Compound; Method; Remark; Result
GaAs–InGaP (In content 18.75%) heterointerface, pseudomorphic on GaAs(110); HSE06 with spin–orbit coupling; -; "electron barrier from GaAs into In0.1875Ga0.8125P 0.222 eV; hole barrier from GaAs into In0.1875Ga0.8125P 0.385 eV; computed bandgap of GaAs 1.304 eV; computed bandgap of In0.1875Ga0.8125P 1.911 eV"
Nb (110) deposited on PtCoO2 (01−12); r²SCAN+rVV10; -; interface distance d_int 1.63 angstrom
Fddd Sc2Te3(001) on Im-3 IrP3(110); r²SCAN+rVV10; -; "interface separation energy 1.30 J/m2; closest atomic contact across the interface 2.56 angstrom; interfacial dipole 0.47 eV"
TaNi3 (001) (Pmmn) on a GeTe (111) (Fm-3m) substrate; r²SCAN+rVV10 with HSE06 band edges; this method failed a lab check: a barrier's change between two metals on one substrate; "n-type SBH 0.15 eV; p-type SBH 0.13 eV"